Compound	Symmetry	Method	Remark	ΔH_mix relative to SiO2 (P3221) and SnO2 (P3221) [meV atom⁻¹]
monoclinic SnSi2O6	C2, no. 5	LDA	doubtful	13.01